DFT results

formula & system & functional & remark & result \\
\hline
In-Ga-Zn oxide (amorphous, 1:2:1 metal atomic ratio) & O atom (bonded to 1 In and 2 Ga at 1.89 to 2.10 Å), sample 1, generated by quenching, no defect introduced & r²SCAN & such values missed their lab check; a learned potential made the glass & quadrupole coupling C_Q of ¹⁷O 4.83 MHz; field-gradient asymmetry η 0.69 \\
In-Ga-Zn oxide (amorphous, 2:1:2 metal atomic ratio) & O atom (bonded to 3 In and 1 Zn; 3.95 Å from the defect) at interstitial H (charge -1; as a hydroxyl; nearest metals Zn at 2.3 Å, In at 2.5 Å, Zn at 2.5 Å, In at 2.6 Å and Ga at 2.7 Å) & LAK on r2SCAN geometries & such values missed their lab check; a learned potential made the glass; it may ionize in a larger cell; metals trap two of the electrons, and in HSE06 such forms are almost never as stable as charge +1; includes a lasting rearrangement of the glass & quadrupole coupling C_Q of ¹⁷O -1.78 MHz \\
amorphous In-Ga-O with In:Ga = 3:1 & O atom (bonded to 4 In; 3.09 Å from the defect) at interstitial H (charge -1; as H on metal; nearest metals Ga at 1.7 Å, In at 1.7 Å, Ga at 2.6 Å, In at 2.9 Å and In at 3.4 Å) & r²SCAN & such values missed their lab check; a learned potential made the glass; usually not the lowest form at this charge; includes a lasting rearrangement of the glass & quadrupole coupling C_Q of ¹⁷O -2.75 MHz; field-gradient asymmetry η 0.35 \\
amorphous InGaZnO4 (cooled at 3 K/ps) & O atom (bonded to 2 In and 1 Ga; 3.89 Å from the defect) at interstitial H (charge +1; as a hydroxyl; nearest metals Zn at 2.4 Å, In at 2.6 Å, In at 2.7 Å, In at 2.8 Å and In at 2.8 Å) & r²SCAN & such values missed their lab check; a learned potential made the glass & quadrupole coupling C_Q of ¹⁷O 5.63 MHz; field-gradient asymmetry η 0.04 \\